Computed values

Q: What does r2SCAN+U shifted to the HSE06 gap give for tetragonal Sr₈Cr₃RuO₁₆ [#97]?
A: The ordinary index no at 589 nm (E ⊥ c) is 2.62 and the refractive index along the c axis at 589 nm is 2.38.